When KSnVSe4 (Pm, #6) is calculated with r2SCAN+rVV10, the field gradient Vzz (V) is -9.38 ×10²¹ V/m², the field gradient's asymmetry (V) is 0.19, the quadrupole coupling size (V) is 11.8 MHz and the highest NQR line (V) is 2.52 MHz.

When Ba2CdBiP (P21/m) is calculated with r2SCAN+rVV10, the field gradient Vzz (P) is 5.06 ×10²¹ V/m² and the field gradient's asymmetry (P) is 0.46.

We ran DFT-r2SCAN on GaPO3S (P1, #1) and found that its field gradient Vzz (Ga) is -4.62 ×10²¹ V/m², its field gradient's asymmetry (Ga) is 0.60, its quadrupole coupling size (Ga) is 19.1 MHz, its highest NQR line (Ga) is 10.1 MHz, its field gradient Vzz (P) is 1.02 ×10²¹ V/m² and its field gradient's asymmetry (P) is 0.76.

We ran DFT-r2SCAN on Ba2AgAu3Al4 (P-4m2, #115) and found that its field gradient Vzz (Ba) is 3.20 ×10²¹ V/m², its field gradient's asymmetry (Ba) is 0.31, its quadrupole coupling size (Ba) is 18.3 MHz, its highest NQR line (Ba) is 9.28 MHz, its field gradient Vzz (Ag) is 5.72 ×10²¹ V/m² and its field gradient's asymmetry (Ag) is 0.00.